Calculations on O on C's site in 4H-SiC (space group P63mc) (4H polytype, hexagonal (h) C site, charge +1, 1 unpaired electron) with hybrid DFT (HSE06) (remark: from a small supercell, whose images affect the defect strongly) yield an on-site force constant of O (softest direction) of 6.9 eV/Å², an on-site force constant of O (intermediate direction) of 13.7 eV/Å² and an on-site force constant of O (stiffest direction) of 14.8 eV/Å².
Calculations on isolated In atom on substrate-free single-layer h-BN with a 21.8° misorientation tilt boundary of pentagons and heptagons having homonuclear B-B bonds (at the transition state for passing through) with r2SCAN+rVV10 yield a height above the sheet's mid-plane of 0.13 Å, a Bader charge of In of 0.98 e, a Hirshfeld moment of In of 0.17 μB, a net spin moment of 1 μB, a shortest In-N distance of 1.98 Å and a shortest In-B distance of 2.02 Å.
With harmonic transition-state theory on rev-vdW-DF2, we obtain for AlH(CH3)* → AlH* + CH3* on Al/Co-terminated CoAl(110) (remark: this method missed its lab check on barriers) a log10 of the forward rate constant in s⁻¹ (200 °C) of -4.9, a log10 of the forward rate constant in s⁻¹ (300 °C) of -1.9, a log10 of the forward rate constant in s⁻¹ (400 °C) of 0.2 and a log10 of the backward rate constant in s⁻¹ (300 °C, per site at unit coverages) of 4.7.
Calculations on the gas-phase reaction ZrI4 + H2O → ZrI3(OH) + HI with transition-state theory on r2SCAN-D4//PBE0-D3(BJ) (remark: not checked against measurements; the barrier from the reactants' complex may be much higher) yield a log10 of the rate per molecule in s⁻¹ under 100 Pa of the co-reactant (200 °C) of 1.5, a log10 of the rate per molecule in s⁻¹ under 100 Pa of the co-reactant (300 °C) of 1.9 and a log10 of the rate per molecule in s⁻¹ under 100 Pa of the co-reactant (400 °C) of 2.2.